Calculated properties

Crystal & Symmetry & Method & Remark & Formation energy referenced to the Pbcn phases of In$_{2}$O$_{3}$ and Sc$_{2}$O$_{3}$ [meV/atom] \\
\hline
orthorhombic InScO$_{3}$ & Pna2$_{1}$ & HSE06 & doubtful: it includes the strain energy of another functional's geometry & 12.32 \\